Simulation summary

crystal  symmetry  system  method  remark  result
Pd2Cu2Ag3  Cm  -  r2SCAN  -  density of states within about 0.4 eV of the Fermi level 0.277 states/eV per atom; energy of mixing from Pd2Ag5 and Pd2Cu5 in the C2/m structure 62.43 meV/atom
Ta5Ti3C8  C2/m  -  HSE06  -  density of states within about 0.4 eV of the Fermi level 0.242 states/eV per atom
Co2Al2Ge  P-3m1  neutral Ge vacancy, 30-atom cell  r2SCAN  -  density of states within about 0.4 eV of the Fermi level 0.587 states/eV per atom; spin polarisation near the Fermi level -25.65 %; net spin moment of the cell 5.249 μB; largest spin moment on one atom 0.892 μB
Ba5GaSi2  I4/mcm  neutral Si interstitial, 32-atom cell  HSE06  -  density of states within about 0.4 eV of the Fermi level 0.600 states/eV per atom
Hf3Co2Cu3  P31m  -  BEEF-vdW  -  density of states within about 0.4 eV of the Fermi level 0.756 states/eV per atom
6H-barium ruthenium trioxide  -  point defect Ca_{Ba} (site 2 of 2), on 1 of 6 sublattice sites  r2SCAN  -  density of states within about 0.4 eV of the Fermi level 0.665 states/eV per atom
TiMoS2Se2  P3m1  Cl substituting for S (next to 3 Ti), 1 in 8  HSE06+D3(BJ)  -  density of states within about 0.4 eV of the Fermi level 0.238 states/eV per atom
NbNiB  P-62m  -  r²SCAN+SOC  doubtful: the average over energy may be far from the value at the Fermi level itself, and can even change the other way  density of states within about 0.4 eV of the Fermi level 0.537 states/eV per atom
W2Ru5Ir  I4/mmm  neutral point defect Ru_{W}, 32 atoms per supercell  SOGGA  -  density of states within about 0.4 eV of the Fermi level 0.853 states/eV per atom
InGa3AsSb3  Cm  neutral Sb vacancy (next to 5 Ga and 2 Sb), 32-atom cell  HSE06  -  density of states within about 0.4 eV of the Fermi level 0.330 states/eV per atom
Sn3Ge8Si3  Cm  point defect Al_{Ge} (site 5 of 8), on 1 of 16 sublattice sites  HSE06  -  density of states within about 0.4 eV of the Fermi level 0.111 states/eV per atom
Mg3Y3PtCuZn  P3  -  r²SCAN+SOC  -  density of states within about 0.4 eV of the Fermi level 0.724 states/eV per atom
TiZr8  P6/mmm  -  r²SCAN+rVV10  -  density of states within about 0.4 eV of the Fermi level 0.978 states/eV per atom
Ti3VCo4  P4/mmm  -  v2-sregTM  -  density of states within about 0.4 eV of the Fermi level 0.760 states/eV per atom; spin polarisation near the Fermi level 63.25 %; largest spin moment on one atom 1.227 μB
CaRh3GaGe  P-6m2  neutral point defect Ga_{Ge}, 36 atoms per supercell  PBEsol  -  density of states within about 0.4 eV of the Fermi level 0.516 states/eV per atom
TaNb14Mo  P4/mmm  neutral point defect Vac_{Nb} (site 2 of 5), 32 atoms per supercell  HSE12  -  density of states within about 0.4 eV of the Fermi level 0.952 states/eV per atom
Rb2CoNi2S4  Fmmm  -  PBEsol  -  density of states within about 0.4 eV of the Fermi level 0.344 states/eV per atom; spin polarisation near the Fermi level -63.87 %; largest spin moment on one atom 0.862 μB
Fe7Co5Pd2  P4/mmm  -  r2SCAN  -  density of states within about 0.4 eV of the Fermi level 0.529 states/eV per atom; spin polarisation near the Fermi level -53.68 %; largest spin moment on one atom 3.112 μB
SrAuP  Pmmm  -  LAK  -  density of states within about 0.4 eV of the Fermi level 0.200 states/eV per atom
Y5ScSb6  C2/m  point defect Sn_{Sb} (site 2 of 2), on 1 of 18 sublattice sites  HSE06  -  density of states within about 0.4 eV of the Fermi level 0.140 states/eV per atom
D019 Ni3In  -  point defect Pt_{Ni}, on 1 of 18 sublattice sites  r²SCAN+rVV10  -  density of states within about 0.4 eV of the Fermi level 0.810 states/eV per atom; spin polarisation near the Fermi level -43.62 %; largest spin moment on one atom 0.388 μB
ZrNbSe2Te2  P2/m  point defect Bi_{Te}, on 1 of 8 sublattice sites  rVV10  -  density of states within about 0.4 eV of the Fermi level 0.605 states/eV per atom
Ge2MnTe4  R-3m  -  LDA  -  density of states within about 0.4 eV of the Fermi level 0.409 states/eV per atom; spin polarisation near the Fermi level 41.27 %; largest spin moment on one atom 3.958 μB
Ba3MgLa3Se8  R-3m  neutral point defect Vac_{La}, 30 atoms per supercell  HSE06  -  density of states within about 0.4 eV of the Fermi level 0.095 states/eV per atom